{"formula": "Pb3Zr2Se7", "sg": "I4/mmm", "xc": "PET-OMat-S (machine-learned potential)", "lowest optical phonon frequency at Γ (imaginary shown as negative) [cm-1]": -88.20}
{"formula": "YLuAl2O6", "sg": "No. 164", "xc": "DFT-PBE", "lowest optical phonon frequency at Γ (imaginary shown as negative) [cm-1]": 92.96}
{"formula": "AlInP2", "sg": "No. 123", "xc": "DFT-PBEsol", "density of states N(E) averaged over approximately EF ± 0.2 eV [states/eV per atom]": 0.510}
{"formula": "Ga3AlSb2As2", "sg": "No. 25", "case": "(100) plane strained biaxially by +3%", "xc": "DFT-r2SCAN", "maximum distance from Al to its first-shell neighbors [angstrom]": 2.689, "lattice strain perpendicular to the (100) planes [%]": -1.385}
{"formula": "FeCo4Ni", "sg": "No. 156", "xc": "EAM (force field)", "remark": "without LO-TO splitting", "highest-frequency Γ mode without LO–TO splitting [cm-1]": 312}
{"formula": "Cu2ZnSnS4", "sg": "I-4", "xc": "DFT-PBE", "a-axis lattice constant [angstrom]": 5.470, "c-axis length [angstrom]": 10.94, "calculated density [g cm⁻³]": 4.460, "mean nearest-neighbour distance [angstrom]": 2.345, "shortest center-to-vertex distance in the Sn coordination polyhedron [angstrom]": 2.470, "maximum distance from Sn to its first-shell neighbors [angstrom]": 2.470, "lab value": "a = 5.419, c = 10.854 Å (powder, stoichiometric, cooled at 1 K/h), density = 4.6 g/cm³ (kesterite, X-ray density from cell and atomic weights, approximate)"}
{"formula": "YSc2InN4", "sg": "I4/mmm", "xc": "DFT-PBEsol", "incompressibility [GPa]": 189}
{"formula": "Ti8CN3", "sg": "No. 10", "case": "external pressure of 3 GPa", "xc": "LAK", "density of states N(E) averaged over approximately EF ± 0.4 eV [states/eV per atom]": 0.460}
{"formula": "Si3C2Ge", "sg": "No. 8", "case": "(001) plane strained biaxially by -2.4%", "xc": "DFT-PBE", "remark": "doubtful", "density of states N(E) averaged over approximately EF ± 0.4 eV [states/eV per atom]": 0.143}
{"formula": "ScYSi2O7", "sg": "No. 5", "xc": "SevenNet-l3i5 (machine-learned potential)", "remark": "without LO-TO splitting", "highest-frequency Γ mode without LO–TO splitting [cm-1]": 1027}
{"formula": "AgTe2Se", "sg": "No. 139", "case": "[001] axis strained uniaxially by -4.5%", "xc": "DFT-PBEsol", "mean Fermi speed [10⁵ m/s]": 7.270, "tension-positive uniaxial stress [GPa]": -4.303}
{"formula": "NiPtAu2", "sg": "No. 187", "case": "cell parameters taken from PdPtAu2", "xc": "DFT-PBE", "density of states N(E) averaged over approximately EF ± 0.2 eV [states/eV per atom]": 1.083, "mean Fermi speed [10⁵ m/s]": 3.310, "electron spin polarization in an energy window around EF [%]": -57.19, "maximum spin magnetic moment on a single atom [Bohr magnetons]": 0.501}